With harmonic transition-state theory on optB88-vdW//rev-vdW-DF2, we obtain for dissociation of adsorbed Rh(hfac)(CO)$_{2}$ into adsorbed Rh(CF$_{3}$C(O)CC(CF$_{3}$)O)(CO)$_{2}$ and adsorbed H on Rh(111) carrying 5.7 preadsorbed CO per nm² (1.57 nm² cell, hfac: hexafluoroacetylacetonate) (remark: the same calculation in rev-vdW-DF2 missed its lab check on clean surfaces' barriers; the barrier may be too high, as the path starts above the reactants' lowest state; may be too fast, as any rise to the separated fragments isn't counted) a base-10 logarithm of the forward reaction rate constant in s⁻¹ at 200 °C of -0.4, a base-10 logarithm of the forward reaction rate constant in s⁻¹ at 300 °C of 2.1, a base-10 logarithm of the forward reaction rate constant in s⁻¹ at 400 °C of 3.8 and a log10 of the probability of reaction per impinging gas molecule at 300 °C, provided the layer does not block it of 0.0.